Calculated properties

Crystal & Symmetry & Theory & Remark & Energy of mixing from Ga2AlInAs2Sb2 and Ga2AlInAs2Bi2 in the Pm structure [meV/atom] \\
\hline
Ga2AlInAs2BiSb & Pm, No. 6 & r2SCAN & doubtful: it includes the strain energy of another functional's geometry & 5.461 \\